Calculated properties

Q: What does r2SCAN-L give for CsRb2MnO4 (space group I-4) (on the lattice of CsRb2ReO4)?
A: The largest local magnetic moment (spin contribution) is 1.597 μ_B.